First-principles data

AlAuCuTi (space group F-43m); r²SCAN; Bader volume averaged over Ti sites: 10.1 Å³; Bader volume averaged over Cu sites: 16.0 Å³; Bader volume averaged over Au sites: 25.6 Å³; Bader volume averaged over Al sites: 8.4 Å³
NaAc4AuO8 (space group Cmmm); r²SCAN; hole effective mass along the a axis: 4.0 m_e; m_h* along c: 5.3 m_e; effective hole mass parallel to b: 35 m_e
RuSr2N3 (space group C2/c); r²SCAN; V/N: 16 Å³/atom
CoBiSe (space group Pmn2_1); r²SCAN; V/N: 20 Å³/atom
Bi12PtCl12 (space group P1); r2SCAN+rVV10; E_hull: 23 meV/atom; cohesive energy of the solid: 2.89 eV atom⁻¹; ρ: 6.89 g/cm^3; ΔH_f (incl. SOC): -0.761 eV atom⁻¹
Al3IrRu2Sc3 (space group P-62m); r²SCAN; V/N: 17 Å³/atom
FeIBr (space group P-1); r2SCAN+U+rVV10; conduction-band effective mass: 26.00 m_e
thallium selenoiodide (Tl6SeI4) (space group P4/mnc); r2SCAN+rVV10; in-plane (ab) hole effective mass: 0.85 m_e; m_h* along c: 0.16 m_e